Calculations on Y$_6$Sc$_2$O (Fm-3m, #225) with DFT-PBEsol (remark: without LO-TO splitting) yield a highest zone-center phonon of 344 cm⁻¹.